| Formula | Method | Work of separation [J/m²] | Shortest distance across [Å] | Contact potential [eV] |
|---|---|---|---|---|
| film of cubic LaB<sub>6</sub>(111) on tetragonal V<sub>3</sub>B<sub>2</sub>(100) | r2SCAN+rVV10 | 3.21 | 1.76 | 0.255 |